1. α-Al2O3(0001) slab with a fluorinated surface holding 15.3 F per nm², reaction Al(acac)* + F* + Sn(acac)2(g) → Al(acac)2* + SnF(acac)(g) at a top Al atom (originally bonded to 3 O and 3 F), 1.37 nm² cell: ωB97M-V//r²SCAN+rVV10 (remark: not checked against measurements; a state may be metastable) reaction energy of the ligand's uptake -0.10 eV
2. β-ZrF4(100) with one added ZrF4 unit, reaction ZrCl3* + F* + HCl(g) → ZrCl4* + HF(g) at the added Zr atom (originally bonded to 6 F), 1.54 nm² cell: rev-vdW-DF2//r²SCAN+rVV10 (remark: not checked against measurements; a state may be metastable) reaction energy of the ligand's uptake 0.37 eV
3. bare amorphous HfO2, reaction Hf(CF3COO)2* + CF3COOH(g) → Hf(CF3COO)3* + H* (on O) at a top Hf atom (originally bonded to 5 O), 1.19 nm² cell: HSE06-D3(BJ)//r²SCAN+rVV10 (remark: not checked against measurements; a state may be metastable; one patch of a glass that a learned potential made) reaction energy of the ligand's uptake -1.01 eV
4. AlF3 in the amorphous phase, reaction Al* + F* + HCl(g) → AlCl* + HF(g) at a top Al atom (originally bonded to 5 F), 1.39 nm² cell: HSE06-D3(BJ)//r²SCAN+rVV10 (remark: not checked against measurements; one site of one small amorphous model) reaction energy of the ligand's uptake 0.23 eV